Q: What does DFT (PBEsol) give for Bi substituting for Te in InSbTe2 (R-3m) (25% Bi)?
A: The calculated gap between the highest occupied and lowest unoccupied levels is 0.000 eV.

Task: estimate the r2SCAN meta-GGA result for Sn substituting for Al in MnFe2Al (I4/mmm) (1 in 8) (remark: doubtful: the moment doesn't fit the electron count, so bands are partly filled on this k-mesh).
Answer: calculated gap between the highest occupied and lowest unoccupied levels 0.000 eV

Task: estimate the HSE06 hybrid DFT result for sulfur-site antimony (site 1 of 2) in ordered CdS0.5Se0.5 (I212121, #24) (1 out of 8).
Answer: calculated gap between the highest occupied and lowest unoccupied levels 0.000 eV

Q: What does DFT-LDA give for a neutral germanium monovacancy (site 2 of 3) in ordered Sn0.4Ge0.6S0.2Se0.8 (Cm, #8) (simulation box of 30 atoms)?
A: The calculated gap between the highest occupied and lowest unoccupied levels is 0.000 eV.

Task: estimate the DD-RSH-CAM result for a neutral sodium monovacancy (site 1 of 2) in GaNa3F6 (R-3, #148) (simulation box of 30 atoms).
Answer: calculated gap between the highest occupied and lowest unoccupied levels 0.000 eV, total spin moment per cell 1 μB and maximum site-projected spin moment 0.176 μB

Task: estimate the HSE06 hybrid DFT result for arsenic-site bismuth (site 2 of 2) in In7P2As2Sb3 (Cm, #8) (1 out of 6).
Answer: calculated gap between the highest occupied and lowest unoccupied levels 0.104 eV

Q: What does r2SCANh give for WMo3S6Te2 (P-6m2)?
A: The calculated gap between the highest occupied and lowest unoccupied levels is 0.153 eV.

Task: estimate the HSE06 hybrid DFT result for a neutral gallium monovacancy (site 2 of 6) in Al2Ga6NP7 (Pm, #6) (simulation box of 32 atoms).
Answer: calculated gap between the highest occupied and lowest unoccupied levels 0.000 eV

Task: estimate the HSE06 hybrid DFT result for GaV3O8 (P1, #1).
Answer: calculated gap between the highest occupied and lowest unoccupied levels 0.868 eV and maximum site-projected spin moment 0.799 μB

Q: What does HSE06 hybrid DFT give for I substituting for Te in Ag2ZnSiTe4 (I-4) (1 in 20)?
A: The calculated gap between the highest occupied and lowest unoccupied levels is 0.764 eV, the total spin moment per cell is 1 μB and the maximum site-projected spin moment is 0.202 μB.

Q: What does r2SCAN meta-GGA give for Pd substituting for Pb in rock-salt PbSe (Fm-3m) (1 in 16)?
A: The calculated gap between the highest occupied and lowest unoccupied levels is 0.000 eV.

Q: What does DD-r2SCANH give for sulfur-site phosphorus (site 2 of 2) in Ca5SrS6 (C2/m, #12) (1 out of 24)?
A: The calculated gap between the highest occupied and lowest unoccupied levels is 2.137 eV, the total spin moment per cell is 1 μB and the maximum site-projected spin moment is 0.625 μB.

Task: estimate the AM05 result for a neutral palladium monovacancy (next to 2 S and 2 Se) in ordered PdSe0.5S1.5 (P21, #4) (simulation box of 24 atoms).
Answer: calculated gap between the highest occupied and lowest unoccupied levels 0.000 eV

Q: What does DFT-LDA give for cobalt-site hafnium in epsilon-CoSi (25% Hf doping)?
A: The calculated gap between the highest occupied and lowest unoccupied levels is 0.000 eV.

Q: What does DFT (PBEsol) give for As substituting for S in Ag3SbS2Se2 (C2) (1 in 8)?
A: The calculated gap between the highest occupied and lowest unoccupied levels is 0.000 eV.

Task: estimate the HSE06 hybrid DFT result for tin-site manganese in stannite SnHgCu2Te4 (1 out of 4) (remark: doubtful: the moment doesn't fit the electron count, so bands are partly filled on this k-mesh).
Answer: calculated gap between the highest occupied and lowest unoccupied levels 0.000 eV, total spin moment per cell 3.75 μB and maximum site-projected spin moment 4.372 μB